DFT results

Compound, Symmetry, System, Theory, Result
Na2CN2, "C2/m, No. 12", -, DFT-HSE06, calculated energy gap 4.5 eV
La8Ga7AlO24, "P-1, No. 2", -, DFT-HSE06, V/N 12 Å³ per atom
SrZn2As2, "P-3m1, No. 164", -, QSGW with the vertex, fundamental gap from vertex-corrected quasiparticle self-consistent GW 1.51 eV; minimum direct band gap from QSGW with vertex corrections 1.51 eV
RbLiTe, P4/nmm, -, DFT-r2SCAN, V/N 33 Å³ per atom
YbMn2Sb2, "P-3m1, No. 164", (10-11)-oriented surface, DFT-r2SCAN, work function Φ 3.6 eV
cubic pyrochlore Y2Ge2O7, -, -, PBE0, ΔEf -2.7 eV per atom
CuPN2, I-42d, -, DFT-HSE06, ΔEf -0.3 eV per atom
TaRhGe, "Pnma, No. 62", (112)-oriented surface, DFT-r2SCAN, work function Φ 4.7 eV
Co4MnS8, "C2/m, No. 12", -, DFT-r2SCAN, max. atomic moment 3.46 μB; magnetization 0.19 T; magnitude of the spin polarization at the Fermi level 26 %; energy change from FM to the most stable non-FM ordering 17 meV per magnetic atom
RuAuSb6, C2/m, (100) surface, r2SCAN+rVV10, surface energy σ 0.8 J/m^2
Mg3Rh3Sn, "R-3m, No. 166", -, DFT-r2SCAN, V/N 17 Å³ per atom
Ru2Pt3, I4/mmm, (107) surface, DFT-r2SCAN, surface energy σ 2.1 J/m^2